First-principles data

| formula | case | method | remark | result |
|---|---|---|---|---|
| 4H-SiC | Ga_{Si}-O_{C}, 4H polytype, charge 0, spin 1/2, on the hexagonal site of Si and the quasi-cubic site of C, about C1 symmetry, nucleus: Si with 3 C at 1.85 Å, with the most spin | DD-PBE0 on HSE06 geometries | - | net spin on the atom (in its Voronoi cell) 0.355 electrons |
| detachment of the CCH2CH2CHCHCH2CH2CH ring from Rh(cyclo[CCH2CH2CHCHCH2CH2CH])* on Rh(100), with both the ring and Rh remaining adsorbed | - | rev-vdW-DF2 | this method puts whole depositions too far uphill | reaction energy (each species adsorbed separately) 0.19 eV |
| InGaZnO4 (amorphous) | O atom (bonded to 2 Ga and 2 Zn; 3.30 Å from the defect) at an O vacancy (charge +2; the missing O was bonded to 1 In, 1 Ga and 2 Zn; nearest metals Zn at 2.2 Å, Zn at 2.4 Å, Ga at 2.5 Å, In at 2.6 Å and Ga at 3.5 Å) | HSE06 on r2SCAN geometries | such values missed their lab check; a learned potential made the glass | quadrupole coupling C_Q of ¹⁷O -4.68 MHz |
| gaseous AlCl(SMe) | name: chloro(methanethiolato)aluminium | G0W0@ωB97X-D3(BJ)//ωB97X-D3(BJ) | not checked against measurements | binding energy of occupied level 1 (counted from the highest, with levels of like energy grouped) 8.5 eV; binding energy of occupied level 2 (counted from the highest, with levels of like energy grouped) 9.7 eV; binding energy of occupied level 3 (counted from the highest, with levels of like energy grouped) 10.8 eV; binding energy of occupied level 4 (counted from the highest, with levels of like energy grouped) 11.1 eV; binding energy of occupied level 5 (counted from the highest, with levels of like energy grouped) 12.1 eV; binding energy of occupied level 6 (counted from the highest, with levels of like energy grouped) 13.2 eV |